As3O12Pb2Sb (P312, trigonal)
functional: PBEsol
remark: doubtful: the cell and its end members may not have kept one structure
excess enthalpy over a mechanical mixture of P-31m PbAs2O6 and P-31m PbSb2O6: 15.95 meV atom⁻¹

AsO6PbSb (P312, trigonal)
functional: HSE06
remark: doubtful: it includes the strain energy of another functional's geometry
excess enthalpy over a mechanical mixture of P-31m PbAs2O6 and P-31m PbSb2O6: 14.50 meV atom⁻¹